Crystal, Case, Method, Remark, Result
gas-phase dissociative electron attachment e⁻ + HfF3(NMe2) → HfF2(NMe2) + F⁻, -, r²SCAN-D4//ωB97X-D3(BJ), not checked against measurements, thermochemical threshold energy at 0 K 3.54 eV
lone Hf atom on a substrate-free h-BN monolayer having a single vacancy at an N site, "initial adsorption site, atom arriving from below", r²SCAN+rVV10, this method missed its lab check, height above the sheet's mid-plane -1.93 Å
reaction RhCp(CO)2* → Rh(cyclo[CCHCHCHCH])(CO)2* + H* on Rh(211), -, rev-vdW-DF2, "the barrier may be too low, as DFT didn't follow the whole path; it probably has a faster way to split", C-H distance in the transition state (breaking bond) 1.79 Å; magnitude of the transition state's imaginary frequency (rigid slab) 451 cm-1; net Bader charge on the adsorbate in the transition state -0.45 e; zero-point correction to the forward barrier -0.11 eV
cleavage of the HfS–S bond in gas-phase HfS2, -, r²SCAN-D4//ωB97X-D3(BJ), not checked against measurements, bond dissociation energy at 0 K 5.11 eV
Hf0.5Zr0.5O2 (Pca2₁) doped with Ce at 6.25% of the cation sublattice, "(111)-oriented film at -2% biaxial strain, single Hf15Zr15Ce2O64 special quasirandom structure", r²SCAN, not checked against measurements, lattice constant a 5.232 Å; lattice constant b 5.050 Å; lattice constant c 5.082 Å
the fcc Cu(111) / L12 Al3Lu(111) junction, "listed from the bottom up, matched at 16:3 surface cells, strained by up to 0.4%, each crystal's close-packed rows turned from the last one's by 30°", r²SCAN, this method missed its lab check; an idealized interface, work of adhesion (between the lower Cu and the upper Al3Lu) 2.59 J/m²
gaseous benzene (C6H6), "C atom (bonded to H and 2 C; one of 6 alike), molecule in isolation", PBEsol ΔSCF on r²SCAN+rVV10 geometries, -, "core-level C 1s binding energy (from the vacuum level, calibrated to one measured line) 290.41 eV; core-level C 1s binding-energy shift (relative to C bonded to 4 H in gaseous CH4) -0.43 eV"
RuO4 adsorbed on Al-terminated RuAl(100) precovered with 6.5 CH3 per nm², 1.07 nm² cell, rev-vdW-DF2, "the surface itself rearranges; the layer rearranges into a higher form than its reference, and a lower one may exist", shortest bond from adsorbate Ru to surface Al 2.41 Å; shortest bond from adsorbate Ru to surface Ru 2.57 Å; shortest bond from adsorbate O to surface Al 1.82 Å; shortest bond from adsorbate O to surface Ru 2.16 Å; longest Ru-O bond length within the adsorbate 2.15 Å
amorphous SiO2 with 4.1 OH per nm², "reaction [C4H9O3P]H* + Ru(EtCp)2 → [C4H9O3P]Ru(EtCp)* + EtCpH (Ru(EtCp)2 = bis(ethylcyclopentadienyl)ruthenium) at a full inhibitor layer of butylphosphonic acid (bound by BuPO3H2 + OH* → PC4H10O3* + H2O; 3.4 per nm²), 1.45 nm² cell, gas at 10 Pa", transition-state theory on ωB97M-V//r²SCAN+rVV10, "not checked against measurements; an upper limit; assumes that the by-product leaves freely; from a constrained structure, not a true saddle; one patch of a glass that a learned potential made; the final products' energy is unknown; the slab has a lower form; with estimated vibrations", "log10 of the net rate per site in s⁻¹, ignoring competing reactions (150 °C) -30.1; log10 of the net rate per site in s⁻¹, ignoring competing reactions (250 °C) -25.0; log10 of the net rate per site in s⁻¹, ignoring competing reactions (350 °C) -21.5"
gas-phase dissociative ionization e⁻ + InH2Me → InHMe⁺ + H + 2 e⁻, -, r²SCAN-D4//ωB97X-D3(BJ), not checked against measurements, thermochemical threshold energy at 0 K 9.22 eV
anatase TiO2 co-doped with 1 Y and 1 Ta on Ti sites per 8 formula units, "lowest-energy configuration found, zero stress, space group P1", r²SCAN+rVV10, not checked against measurements, effective coordination number of Y 5.8; largest displacement of Y from its ideal site 0.07 Å; mean bond length of Ta 1.972 Å; shortest bond of Ta 1.921 Å; effective coordination number of Ta 5.9; largest displacement of Ta from its ideal site 0.14 Å
"Ir(111), with a quarter layer of O in fcc hollows (2×2)", "surface Ir atom (bonded to 9 Ir, and to C and Al of the adsorbate; 1.0 Å below the adsorbate-free surface's top heavy atom) beside reacted AlEt3 (split into C4H10Al (on Ir and O) and C2H5 (on O)), coverage 0.98 per nm²", r²SCAN ΔSCF on r²SCAN+rVV10 geometries, "its lab check passed, but had no case like this; other products may be lower", "core-level Ir 4f7/2 binding energy (from the Fermi level, calibrated to one measured line) 60.40 eV; core-level Ir 4f7/2 binding-energy shift (relative to the substrate's own line) -0.41 eV; initial-state part of the Ir 4f7/2 shift (relative to the substrate's own line) -0.59 eV; final-state (screening) part of the Ir 4f7/2 shift (relative to the substrate's own line) 0.18 eV"